Simulation summary

| Formula | Symmetry | System | Method | Remark | Result |
|---|---|---|---|---|---|
| In-Ga-O in the amorphous phase (In:Ga at. ratio 3:1) | - | Ga atom (bonded to 4 O; 3.91 Å from the defect) at an O vacancy holding one H (charge +1; as H on metal; the missing O was bonded to 3 In; nearest metals In at 2.2 Å, In at 2.5 Å, In at 2.6 Å, In at 2.8 Å and Ga at 3.0 Å) | r2SCAN | such values missed their lab check; a learned potential made the glass | ⁷¹Ga C_Q 12.1 MHz; quadrupolar asymmetry parameter ηQ 0.58 |
| diamond (carbon) | - | N–N complex (N_C–N_C), charge +1, spin 1/2, about D3d symmetry, nucleus: C with 4 C at 1.54 Å, 4.85 Å from the atom with the most spin, mean of 6 alike | DD-PBE0 on HSE06 geometries | - | carbon-13 contact hyperfine coupling 1.57 MHz; axial component b of the carbon-13 hyperfine tensor (A∥ = a + 2b) 0.19 MHz; net unpaired spin inside the atomic Voronoi polyhedron 0.002 electrons |
| substitutional Bi on the Ti site in amorphous TiSi | - | averaged over sites | PBEsol on r2SCAN geometries | not checked against measurements; a learned potential made the glass | substitutional formation energy referenced to bulk Bi and bulk Ti 2.71 eV |
| HfH(NH2)F adsorbed on Hf/N-terminated HfN(100) | - | - | RPBE//rev-vdW-DF2 | the same calculation in rev-vdW-DF2 missed its lab check | formation energy ΔEf with respect to solid hafnium and gaseous HF, NH3 and H2 -2.99 eV |
| pre-reaction complex of the gas-phase ligand exchange NbH3F2 + BH3 → NbH4F + BH2F | - | singlet state | ωB97X-D3(BJ) | - | boron–fluorine distance for the bond that the reaction forms 3.15 Å; B–F Mayer BO (bond made in the reaction) 0.00 |
| ordered Hf0.5Zr0.5O2 | Pc, monoclinic | W–Mg complex (W_Hf–Mg_Hf), polar orthorhombic phase, Hf and Zr in alternate (001) planes, charge +1, spin 1/2, about C1 symmetry, nucleus: O with 2 Zr at 2.06 to 2.18 Å, 1 Hf at 2.07 Å and 1 Mg at 2.38 Å, 2.81 Å from the atom with the most spin | HSE06 | - | net p-electron spin within the atom's projector augmented-wave sphere 0.019 electrons |
| amorphous In-Ga-Zn oxide (In:Ga:Zn = 2:3:1) | - | O atom (bonded to 1 In and 2 Ga; 3.29 Å from the defect) at an O vacancy holding two H (charge +2; as one H on metal and a hydroxyl; the missing O was bonded to 1 In and 2 Ga; nearest metals Ga at 1.8 Å, In at 2.2 Å, Ga at 2.5 Å, Ga at 3.4 Å and Ga at 3.8 Å) | HSE06 on r2SCAN geometries | such values missed their lab check; a learned potential made the glass | ¹⁷O quadrupole coupling C_Q (eQV_zz/h) 5.11 MHz |
| gas-phase formation of Re(SiCl3)F5 and HF from ReF6 and SiHCl3 by silylation | - | - | PW6B95-D3(BJ)//ωB97X-D3(BJ) | not checked against measurements; strong spin-orbit coupling is left out | reaction enthalpy ΔHr (298 K) 58.4 kJ/mol |
| amorphous 1:1:2 indium-gallium-zinc oxide | - | O atom (bonded to 1 In and 2 Zn; 2.83 Å from the defect) at an O vacancy holding one H (charge +1; as H on metal; the missing O was bonded to 2 Ga and 1 Zn; nearest metals Ga at 1.7 Å, Zn at 2.1 Å, Ga at 2.4 Å, Zn at 3.5 Å and Zn at 3.6 Å) | LAK on r2SCAN geometries | such values missed their lab check; a learned potential made the glass | ¹⁷O quadrupole coupling C_Q (eQV_zz/h) 3.17 MHz |
| Q³ α-cristobalite SiO2(101) surface (4.9 SiOH nm⁻²) | - | band of the Si-O stretch of OH bonded to Si (the lower in wavenumber of 2 such; 2 modes per cell) at the reacting site after the step O-SiMe3* + Sn(NMe2)4 → O-Sn(NMe2)3* + SiMe3(NMe2) (earlier: SiMe3(NMe2) binds at O-H and loses NMe2 as HNMe2), in-plane cell area of 1.6 nm² | r2SCAN+rVV10 | not checked against measurements; the product may have lower forms | infrared intensity I⊥ (per cell, field perpendicular to the surface plane) 35 km/mol |
| single tantalum adatom on copper (111) subjected to 3% in-plane biaxial compression | - | - | r2SCAN+rVV10 | - | shortest distance to an Cu atom at the transition state of the lowest-barrier hop 2.35 Å; adatom height at the transition state of the easiest hop, relative to the clean surface's outermost atom 1.83 Å; Bader charge at the saddle point for the most favorable hop 0.69 e; absolute value of the Hirshfeld-projected spin moment on the adatom, easiest-hop TS 1.95 Bohr magnetons |
| In-Ga-O in the amorphous phase (In:Ga at. ratio 1:1) | - | O atom (bonded to 2 In and 1 Ga; to 1 In and 2 Ga without the defect; 3.84 Å from the defect) at an O vacancy holding one H (charge -1; as H on metal; the missing O was bonded to 3 In and 1 Ga; nearest metals Ga at 1.9 Å, In at 2.4 Å, In at 2.6 Å, In at 2.7 Å and In at 3.1 Å) | LAK on r2SCAN geometries | such values missed their lab check; a learned potential made the glass; it may ionize in a larger cell; metals trap two of the electrons, and in HSE06 such forms are almost never as stable as charge +1; includes a lasting rearrangement of the glass | ¹⁷O quadrupole coupling C_Q (eQV_zz/h) 4.60 MHz |